Simulation summary

## anosovite-type tantalum(V) nitride, nitrogen-site chlorine, site 8f (3 × Ta, mean bond length 2.01 Å)
HSE results
Cl–Ta nearest-neighbour bond length for charge +2: 2.45 Å
chlorine displacement from the lattice site in the +2 charge state: 0.91 Å